{"compound": "intermetallic Ta2Pt4Ni3", "system": "(001)-oriented film, about 8 Å thick (on the ordered crystal's own axes)", "method": "r2SCAN meta-GGA", "D(E) averaged from about 0.2 eV below to about 0.2 eV above E_F [states/eV per atom]": 0.911}
{"compound": "Mg2Cd4Se3Te3", "space_group": "Cm", "system": "neutral Se vacancy (site 2 of 3), 36-atom cell", "method": "WC", "theoretical max. energy gap near E_F [eV]": 1.186, "theoretical E_LUMO − E_HOMO [eV]": 1.186}
{"compound": "VWFe2", "system": "(110) film, about 8 Å thick", "method": "DFT (PBEsol)", "WF [eV]": 4.79}
{"compound": "tetragonal TiTaC2 (titanium tantalum carbide)", "space_group": "P4mm", "method": "LAK", "D(E) averaged from about 0.4 eV below to about 0.4 eV above E_F [states/eV per atom]": 0.259}
{"compound": "ZrPt2Si2", "space_group": "P4/nmm", "system": "(100) surface, 3.9 Å film", "method": "optPBE-vdW", "WF [eV]": 4.27}
{"compound": "hexagonal intermetallic Mg4Pd2GaAl", "space_group": "P-6m2", "system": "(11-20)-oriented surface, 6.6 Å film", "method": "r2SCAN meta-GGA", "theoretical energy gap [eV]": 0.00}
{"compound": "rhombohedral intermetallic MnFeNi2", "space_group": "R3m", "system": "(11-20)-oriented surface, 4.9 Å film", "method": "r2SCAN meta-GGA", "remark": "doubtful", "WF [eV]": 4.05}
{"compound": "Mg2Pb3S3Se2", "space_group": "C2/m", "system": "As substituting for S (next to 3 Mg and 3 Pb), 1 in 9", "method": "DFT (PBEsol)", "substitution energy [eV]": 1.97}
{"compound": "monoclinic Ga6P4AsSb", "space_group": "Pm", "system": "S_As center, 1 in 4", "method": "DFT-LDA", "theoretical max. energy gap near E_F [eV]": 0.246, "theoretical E_LUMO − E_HOMO [eV]": 0.000}
{"compound": "cubic SrLa2O4 (strontium lanthanum oxide)", "space_group": "Fd-3m", "system": "Ba_La center, 1 in 8", "method": "optB88-vdW", "theoretical max. energy gap near E_F [eV]": 3.596, "theoretical E_LUMO − E_HOMO [eV]": 0.017}
{"compound": "HfZrTi2S8", "space_group": "P2/m", "method": "r2SCAN+D3(BJ)", "E_form [eV atom⁻¹]": -1.71}
{"compound": "Co2ZnSi", "space_group": "Fm-3m", "method": "HSE06 hybrid DFT", "remark": "doubtful: the average over energy may be far from the value at the Fermi level itself, and can even change the other way", "D(E) averaged from about 0.2 eV below to about 0.2 eV above E_F [states/eV per atom]": 0.257}
{"compound": "AlB2", "space_group": "P6/mmm", "method": "DFT-LDA", "D(E) averaged from about 0.4 eV below to about 0.4 eV above E_F [states/eV per atom]": 0.110}
{"compound": "orthorhombic MgCoCuO3 (magnesium cobalt copper oxide)", "space_group": "Pmn2_1", "method": "HSE06 hybrid DFT", "remark": "doubtful", "net spin moment [μB/atom]": 0.67}
{"compound": "monoclinic In6AlAs2Sb5", "space_group": "Cm", "system": "neutral V_In center (site 4 of 6), 42-atom cell, from the pure elements", "method": "rev-vdW-DF2", "remark": "doubtful: it includes the strain energy of another functional's geometry", "defect formation enthalpy ΔH_f [eV]": 1.81}
{"compound": "rhombohedral intermetallic Y3Rh2", "space_group": "R-3", "system": "neutral N_i center, 30-atom cell", "method": "OFR2", "D(E) averaged from about 0.4 eV below to about 0.4 eV above E_F [states/eV per atom]": 0.612}